{"formula": "Cd2SnMgSe4", "sg": "Pmm2, No. 25", "xc": "GGA-PBE", "harmonic mean of the directional hole effective masses [m_0]": 0.790}
{"formula": "ordered Na0.5Li0.5S", "sg": "P6_3/mmc, No. 194", "case": "(0001) plane strained biaxially by +3%, remaining dimensions unchanged", "xc": "GGA-PBEsol", "harmonic mean of the directional hole effective masses [m_0]": 0.754, "E_strained − E_unstrained [meV atom⁻¹]": 7.963, "mean in-plane stress (negative in compression) [GPa]": 2.197}
{"formula": "trigonal Se", "sg": "P3221", "case": "+2.25% shear strain between [1-100] and [0001]", "xc": "r2SCAN+D3(BJ)", "remark": "doubtful: it relaxed to a cell whose proportions differ from the given one's by over 8%", "harmonic mean of the directional hole effective masses [m_0]": 0.362, "E_strained − E_unstrained [meV atom⁻¹]": 0.921, "shear stress [GPa]": 0.473, "lab value": "unstrained Se (trigonal, P3121): hole mass = 1.4 m_e (density-of-states)"}
{"formula": "SrC2N2O2", "sg": "C2/c, No. 15", "xc": "GGA-PBEsol", "harmonic mean of the directional hole effective masses [m_0]": 1.964}
{"formula": "Pb2SnTiO6", "sg": "Pmm2, No. 25", "case": "sheared by +6.75% between the [100] and [001] axes", "xc": "GGA-PBEsol", "remark": "doubtful", "harmonic mean of the directional hole effective masses [m_0]": 0.595}
{"formula": "trirutile-type magnesium tantalate", "case": "+3.6% strain applied along the [001] axis", "xc": "RPBE", "harmonic mean of the directional hole effective masses [m_0]": 1.809}
{"formula": "ordered Ti0.4Zr0.6O2", "sg": "R-3m, No. 166", "case": "under 2 GPa pressure", "xc": "GGA-PBEsol", "harmonic mean of the directional hole effective masses [m_0]": 0.717}
{"formula": "alpha-tungsten(VI) oxide", "sg": "P4/nmm, No. 129", "xc": "r²SCAN", "remark": "doubtful", "harmonic mean of the directional hole effective masses [m_0]": 1.627}
{"formula": "Ga5AlN6", "sg": "Cm, No. 8", "case": "-3.6% strain applied along the [010] axis", "xc": "LAK", "harmonic mean of the directional hole effective masses [m_0]": 0.562}
{"formula": "ScBN2", "sg": "Pna2_1, No. 33", "xc": "GGA-PBE", "harmonic mean of the directional hole effective masses [m_0]": 1.055}
{"formula": "Al4NPAs2", "sg": "Cm, No. 8", "xc": "r2SCAN+rVV10", "harmonic mean of the directional hole effective masses [m_0]": 0.372}
{"formula": "BiSbSe3", "sg": "C2", "xc": "GLLB-SC", "harmonic mean of the directional hole effective masses [m_0]": 0.516}
{"formula": "Al3PAs2", "sg": "P3m1", "case": "+1% biaxial strain in the (11-20) plane", "xc": "GGA-PBE", "harmonic mean of the directional hole effective masses [m_0]": 0.282, "E_strained − E_unstrained [meV atom⁻¹]": 2.087, "mean in-plane stress (negative in compression) [GPa]": 1.500}
{"formula": "lithium bismuthate (LiBiO3)", "sg": "R-3c, No. 167", "xc": "DFT-LDA", "remark": "doubtful", "harmonic mean of the directional hole effective masses [m_0]": 2.638}
{"formula": "Ba2CaWO6", "sg": "I4/m", "case": "-3% biaxial strain in the (110) plane", "xc": "r²SCAN", "remark": "doubtful", "harmonic mean of the directional hole effective masses [m_0]": 2.663}
{"formula": "Sn2HfSiO8", "sg": "Cmm2, No. 35", "xc": "DFT-LDA", "harmonic mean of the directional hole effective masses [m_0]": 1.658}